Computed values

[OFR2] monoclinic NbW3Se4Te4 [Pm], V(Te)[0] center (site 2 of 4), 24-atom supercell: average DOS within approximately ±0.4 eV of the Fermi level = 0.435 states/eV per atom